1. AgSbS2 (P2/c), (001) surface, 10.8 Å film: mTASK electron affinity 3.2 eV
2. W (Im-3m, #229), Ta substitutional, substitution level 1/32: DFT-PBEsol density of states within about 0.4 eV of the Fermi level 0.506 states/eV per atom
3. InNa<sub>3</sub>Cl<sub>6</sub> (R-3, #148), Se replacing Cl, substitution level 1/18: DFT-HSE06 lattice constant a 7.077 Å, lattice constant c 18.02 Å, mean distance from the doped site to its 4 nearest neighbours 2.966 Å, change in volume per atom 1.470 %
4. Zn6S5Te (C2), (100) surface, 17.4 Å film: DFT-HSE06 ionization potential 6.3 eV
5. AlMn<sub>2</sub>Si (P4/mmm, #123), (110) face, 6.1 Å thick film: DFT-r2SCAN net moment 1.5 μB per atom
6. AlLa<sub>2</sub>Mg (Fm-3m, #225), (110) face, 10.8 Å thick film: DFT-HSE06 (remark: doubtful: it includes the strain energy of another functional's geometry) surface energy 0.9 J/m²
7. ordered Cs<sub>0.25</sub>K<sub>0.25</sub>Na<sub>0.5</sub>MgBi (I4mm, #107): DFT-PBEsol energy of formation -0.4 eV per atom
8. ordered Sc<sub>0.25</sub>In<sub>0.25</sub>Al<sub>0.5</sub>N (P3m1, #156), neutral N vacancy defect (next to 3 Al and 1 In), 32-atom cell, chemical potentials of the pure elements: DFT-PBEsol defect formation energy 4.2 eV
9. CoRuY<sub>2</sub>Si<sub>2</sub> (P-4m2, #115), neutral Co antisite on the Y site, cell size N<sub>atoms</sub> = 24: DFT-r2SCAN density of states within about 0.4 eV of the Fermi level 0.507 states/eV per atom, spin polarisation near the Fermi level -2.30 %, net spin moment of the cell 2.052 μB, largest spin moment on one atom 2.060 μB
10. VTlCs<sub>2</sub>F<sub>6</sub>, (110) thin film, approximately 13 Å thick: DFT-r2SCAN net moment 0.2 μB per atom
11. CaSr<sub>2</sub>BaSb<sub>2</sub>O (I4mm, #107): DFT-HSE06 calculated band gap 1.5 eV
12. PdTl<sub>2</sub>Br<sub>4</sub> (P4/mmm, #123), neutral Br antisite on the Pd site, 28-atom cell, chemical potentials of the pure elements: PET-OMat-S (machine-learned potential) defect formation energy 1.5 eV
13. RaLi<sub>2</sub>GeTeSe<sub>3</sub> (Cm, #8): PET-MAD-S 1.6 (machine-learned potential) volume 29 Å³ per atom
14. Pd3Tl2S2 (R-3m), neutral S-on-Tl antisite (6-fold site), 28-atom cell: DFT-r2SCAN density of states within about 0.4 eV of the Fermi level 0.523 states/eV per atom
15. ordered Hf<sub>0.6</sub>Ti<sub>0.4</sub>S<sub>2</sub> (C2/m, #12), nanosheet, 2-layer-thick film: HISS electron affinity 5.4 eV
16. RhTi<sub>3</sub>Hf<sub>2</sub> (R-3m, #166): DFT (LDA) density of states within about 0.4 eV of the Fermi level 1.212 states/eV per atom
17. SnTiS<sub>4</sub> (P2<sub>1</sub>/c, #14), (001) face, 6.1 Å thick film: PBEsol+DMFT largest lasting moment of a d shell in the paramagnet 0.019 μB, largest instantaneous moment of a d shell 1.467 μB
18. Rh<sub>5</sub>FeMg<sub>4</sub> (P4/mmm, #123), (101) face, 6.0 Å thick film: DFT-PBEsol surface energy 2.1 J/m²
19. ordered Zr<sub>0.75</sub>Ti<sub>0.25</sub>O<sub>2</sub> (Cmmm, #65), (100) face, 10.1 Å thick film: DFT-HSE06 electron affinity 4.3 eV
20. Ti<sub>2</sub>LaSrO<sub>6</sub> (Pmn2<sub>1</sub>, #31), neutral Sr antisite on the La site, cell size N<sub>atoms</sub> = 40: PBEsol+U density of states within about 0.4 eV of the Fermi level 0.255 states/eV per atom
21. Al<sub>2</sub>Cu<sub>2</sub>Ni (Cm, #8), (010) face, 3.5 Å thick film: WC (remark: doubtful) density of states within about 0.2 eV of the Fermi level 0.359 states/eV per atom
22. Ti4Cu2O (Fd-3m), Ir substituting for Cu, 1 in 8: DFT-PBEsol substitution energy -1.4 eV
23. CoMn<sub>5</sub> (Cmmm, #65): SevenNet-l3i5 (machine-learned potential) lowest optical phonon at the zone centre (negative if imaginary) 190.9 cm⁻¹
24. Cd<sub>2</sub>MgSTe<sub>2</sub> (P3m1, #156): DFT-PBEsol elastic constant C13 30.57 GPa, elastic constant C33 72.90 GPa, elastic constant C44 10.75 GPa, Poisson's ratio (Hill average) 0.359, longitudinal speed of sound in a polycrystal 3.557 km/s, transverse speed of sound in a polycrystal 1.667 km/s
25. Zr2TiGe2 (P4/mbm), (100) surface, 10.4 Å film: r2SCAN+SOC density of states within about 0.2 eV of the Fermi level 1.023 states/eV per atom
26. NbSe<sub>2</sub>IBr (P-1, #2): r2SCAN-L (remark: doubtful: it includes the strain energy of another functional's geometry) energy of formation -0.8 eV per atom
27. GaNbTiC (P-6m2, #187), neutral Ti antisite on the Nb site, cell size N<sub>atoms</sub> = 32: DFT-r2SCAN density of states within about 0.4 eV of the Fermi level 0.313 states/eV per atom
28. ordered SnMoS<sub>3.5</sub>Te<sub>0.5</sub> (Cm, #8): HSE03 density of states within about 0.4 eV of the Fermi level 0.266 states/eV per atom
29. SnPd<sub>2</sub>Y (P6<sub>3</sub>/mmc, #194), (10-10) face, 3.9 Å thick film: PET-MAD-S 1.6 (machine-learned potential) surface energy 1.7 J/m²
30. BZrN<sub>2</sub>Cl (I-4m2, #119): DFT-r2SCAN lattice constant a 3.954 Å, lattice constant c 8.814 Å
31. CuAgCs<sub>2</sub>O<sub>4</sub> (Amm2, #38), neutral Cs vacancy defect (6-fold site), cell size N<sub>atoms</sub> = 32: r2SCAN0 calculated widest gap near the Fermi level 1.890 eV, calculated gap between filled and empty levels 1.224 eV, net spin moment of the cell 1 μB, largest spin moment on one atom 0.425 μB
32. Al<sub>2</sub>GaAs<sub>3</sub> (Pmn2<sub>1</sub>, #31), (100) face, 6.0 Å thick film: TASK electron affinity 4.6 eV